1. monoclinic NaLiZnSe2 (space group No. 12), (001)-oriented surface, slab thickness = 7.9 Å: r2SCAN+D3(BJ)-ATM VBM depth below vacuum 4.68 eV
2. Cd2Zn4S3Te3 (space group P3m1), neutral S vacancy (next to 4 Zn), 48-atom cell: Hartree-Fock computed maximum gap around the Fermi energy 6.708 eV, computed ε(lowest unoccupied) − ε(highest occupied) 6.708 eV
3. tetragonal NaBeP (space group No. 129), (100)-oriented surface, slab thickness = 7.5 Å: HSE computed direct gap Eg,dir 1.841 eV
4. cubic Ni2SiO4 (space group No. 227), H_{O}, 12.5% H-doped: TM total magnetic moment per cell 7 μB, largest local spin magnetic moment μ_spin 1.652 μB
5. cubic BeTe (space group No. 216), Pt_{Be}, 1 of 16 replaced: EV93 (remark: doubtful: the moment doesn't fit the electron count, so bands are partly filled on this k-mesh) total magnetic moment per cell 1.873 μB, largest local spin magnetic moment μ_spin 0.602 μB
6. monoclinic TlAsSe3 (space group No. 4): BEEF-vdW (remark: doubtful: it includes the strain energy of another functional's geometry) E_f -0.16 eV atom⁻¹
7. rhombohedral Sr3MgAl8 (space group No. 160), neutral V_{Mg}, 48 atoms/cell: HISS electronic DOS in a window of about ±0.4 eV centered on the Fermi energy 0.431 states/eV per atom
8. orthorhombic Ti5WRu6 (space group No. 71): r2SCAN+SOC (remark: doubtful: it includes the strain energy of another functional's geometry) E_f -0.66 eV atom⁻¹